Calculated properties

half-Heusler MgCuSb [F-43m], (100) surface by DFT (PBEsol) -> surface formation energy 0.9 J m⁻²
tetragonal Zr4V3CrAs4 [P4/mmm], (110) slab by r2SCAN meta-GGA -> surface formation energy 1.6 J m⁻²
tetragonal FeS, (001) slab by r2SCAN meta-GGA -> surface formation energy 0.0 J m⁻²
hexagonal Re4FeAlB2 [P-6m2], (0001) slab by r2SCAN meta-GGA -> surface formation energy 2.3 J m⁻²
orthorhombic ordered K0.75Li0.25Ge [Pnma], (001) slab by r2SCAN meta-GGA -> surface formation energy 0.3 J m⁻²
3R-GaSe, (11-20) slab by r2SCAN+rVV10 -> surface formation energy 0.8 J m⁻²
Mn5FeIr3 [Cmcm], (331) surface by r2SCAN meta-GGA -> surface formation energy 2.0 J m⁻²
hexagonal LiFe3Pt2O9 [P6_3/mcm], (10-14) slab by r2SCAN+U -> surface formation energy 1.5 J m⁻²
hexagonal Sc2Hf2Fe5Co3 [P-6m2], (20-21) slab by r2SCAN meta-GGA -> surface formation energy 2.3 J m⁻²
tetragonal ScCoPdSn [P4/nmm], (113) slab by DFT (PBEsol) -> surface formation energy 1.5 J m⁻²
monoclinic MgB12H9 [C2/m], (001) slab by r2SCAN meta-GGA -> surface formation energy 0.3 J m⁻²
tetragonal Ta4Ir5As5 [I-4], (120) slab by DFT (PBEsol) -> surface formation energy 1.9 J m⁻²
trigonal YAl2Si2 [P-3m1], (01-12) slab by r2SCAN meta-GGA -> surface formation energy 0.9 J m⁻²
monoclinic Mg3In4Te9 [C2], (20-1) slab by r2SCAN+rVV10 -> surface formation energy 0.5 J m⁻²
hexagonal HfNbMn3Ge [P6_3mc], (21-30) slab by r2SCAN meta-GGA -> surface formation energy 2.0 J m⁻²
rhombohedral LaNiO3, (10-14) slab by r2SCAN meta-GGA -> surface formation energy 1.3 J m⁻²
monoclinic Cs8CrO5(N3)3F [C2], (130) slab, no spin by r2SCAN meta-GGA -> surface formation energy 0.2 J m⁻²
Cu2MgSiTe4 [I-42m], (103) surface by r2SCAN meta-GGA -> surface formation energy 0.4 J m⁻²
tetragonal Mn4OsIr2Ga [I4/mmm], (101) slab by r2SCAN meta-GGA -> surface formation energy 2.0 J m⁻²
tetragonal Ba2Fe3PdAs4 [P4_2/mcm], (001) slab by r2SCAN meta-GGA -> surface formation energy 0.7 J m⁻²
trigonal Rb4Ba6Ni5Ir5O30 [P-3m1], (0001) slab by r2SCAN meta-GGA (remark: may be polar) -> surface formation energy 0.8 J m⁻²
rhombohedral NaHF2 [R-3m], (01-12) slab by r2SCAN meta-GGA -> surface formation energy 0.2 J m⁻²
Fe3Co2Al8 [I-43m], (111) surface by r2SCAN meta-GGA -> surface formation energy 1.7 J m⁻²
triclinic Ba6Bi2O11 [P1], (1-10) slab by r2SCAN meta-GGA -> surface formation energy 0.6 J m⁻²
monoclinic K2NaSbCl6 [P2_1/c], (10-2) slab by r2SCAN meta-GGA -> surface formation energy 0.2 J m⁻²
ZnIr2W2O10 [P42/mnm], (112) surface by r2SCAN meta-GGA -> surface formation energy 1.4 J m⁻²
MgGaCl3 [R-3c], (10-10) surface by r2SCAN meta-GGA -> surface formation energy 0.2 J m⁻²
tetragonal Ag2HgMoS4 [I-42m], (101) slab by r2SCAN meta-GGA (remark: perhaps lowered by a distortion) -> surface formation energy 0.1 J m⁻²
trigonal AlCr7O12 [P3], (10-11) slab by r2SCAN+U -> surface formation energy 2.0 J m⁻²
orthorhombic LaNb2O6 [Pnma], (201) slab by r2SCAN meta-GGA -> surface formation energy 1.0 J m⁻²
monoclinic ordered CoAs0.5P0.5 [P2_1/m], (011) slab by r2SCAN meta-GGA -> surface formation energy 1.1 J m⁻²
hexagonal GaSn4Sb [P6_3mc], (11-21) slab by r2SCAN+rVV10 -> surface formation energy 0.7 J m⁻²